* orthorhombic lithium tetrafluoroborate (LiBF4) [Cmcm]: r²SCAN ε_inf 1.84, lowest optical phonon frequency 107 cm⁻¹, wavenumber of the highest vibrational mode at the Brillouin zone center with TO–LO splitting 1209 cm⁻¹, vibrational frequency of lithium moving in phase with its own copies 338 cm⁻¹
* tetragonal CsAuBr3 perovskite: r²SCAN ε_inf 12.11